formula & symmetry & case & method & minimum N–O interatomic distance in charge state +3 [angstrom] & minimum N–O interatomic distance in charge state +2 [angstrom] & minimum N–O interatomic distance in charge state +1 [angstrom] & minimum N–O interatomic distance in charge state 0 [angstrom] \\
\hline
orthorhombic MgO2Zn & Pmc21, No. 26 & N at an interstitial site (N_{i}), chemically ordered alloy & r2SCAN & 1.25 & 1.31 & 1.28 & 1.37 \\